compound & symmetry & case & method & remark & isotropic part of the zinc-67 hyperfine coupling [MHz] & ⁶⁷Zn anisotropic hyperfine constant b (A∥ = a + 2b) [MHz] \\
\hline
monoclinic InGaZnO$_{4}$ & P2/m & substitutional Pt on the Ga site, Ga and Zn ordered in rows, charge +2, spin 1/2, about C1 symmetry, nucleus: Zn with 4 O at 1.94 to 2.10 Å, 3.51 Å from the atom with the most spin & DFT-HSE06 & the isotropic part lacks core polarization & -2.52 & 1.61 \\
ZnO & - & complex formed by substitutional Ga on the Zn site and a Zn vacancy, charge +1, spin 1, about Cs symmetry, nucleus: Zn with 4 O at 1.94 to 2.00 Å, 2.0 Å from the atom with the most spin, mean of 2 alike, the higher in isotropic coupling's size of 2 such & DFT-HSE06 & the isotropic part lacks core polarization & -9.90 & -0.97 \\